crystal, space group, system, experiment, theory, remark, result
AcTaO4, I4_1/a, -, -, r2SCAN with spin-orbit coupling, -, "valence-band-edge spin splitting calculated with r²SCAN 0.000 meV; αR (VBM, r2SCAN) 0.00 eV Å; r²SCAN spin-splitting energy ΔE at the CBM 0.000 meV; αR (CBM, r2SCAN) 0.00 eV Å; valley splitting energy at the top of the valence band with the r2SCAN meta-GGA 0.000 meV"
NaZnP, P4/nmm, -, -, HSEsol, -, computed energy band gap 1.7 eV
Rb3FeCl5, I422, -, -, a study of an altermagnet's splitting in HSE06 (with r2SCAN+U+rVV10's k-mesh correction), from a coarse k-mesh, mean AM spin splitting at the HSE06 level 0.001 eV
CaNiSb, Pnma, -, -, DFT-r2SCAN, -, formation energy per atom -0.7 eV per atom
VO, P63/mmc, -, -, r2SCAN+U, -, E(lowest non-FM order) − E(FM) -404.7 meV per magnetic atom
Mn2SiO4, I-42d, -, "Mn2SiO4 (olivine, Pnma): density = 4.127 g/cm³ (from X-ray cell)", DFT-r2SCAN, -, D_calc 3.92 g/cm^3; ΔE vs. competing phases -15 meV atom⁻¹; cohesive energy per atom 5.63 eV per atom
Mn2TlAsTe, P4mm, -, -, a test of r2SCAN's magnetic order (no splitting calculated), -, mean AM spin splitting at the HSE06 level 0.000 eV
FeAl2Cl8, C2/m, -, -, r2SCAN+rVV10, -, formation energy per atom -1.6 eV per atom
Na5NiO4, Pmmn, -, -, DFT-r2SCAN, -, net spin moment 0.0 μ_B/atom
Cu3SnSe2S2, Pmn2_1, -, -, DFT-PBE, -, atomic volume 21 Å³ per atom
KSrCuMoO6, F-43m, -, -, DFT-r2SCAN, -, maximum local magnetic moment 0.98 μB; magnetisation μ0M 0.00 T; E(lowest non-FM order) − E(FM) -138.7 meV per magnetic atom
Cr2IrN, P-6m2, -, -, DFT-r2SCAN, -, atomic volume 11 Å³ per atom
NpNiB4, I4/mmm, -, -, DFT-r2SCAN, the magnetic order is undecided, maximum local magnetic moment 3.37 μB; magnetisation μ0M 0.77 T; Fermi-level spin polarization magnitude 10 %
FeNbCl6, C2, -, -, r2SCAN+U+rVV10, -, formation energy per atom -1.4 eV per atom
PbHfO3, R3c, "gap: HSE06, wavelength: 589, thickness: 500", -, DFT-r2SCAN, -, computed Kane energy EP of the lowest direct interband transition 3.42 eV
LaIr2Ge2, P4/nmm, -, -, DFT-r2SCAN, -, atomic volume 19 Å³ per atom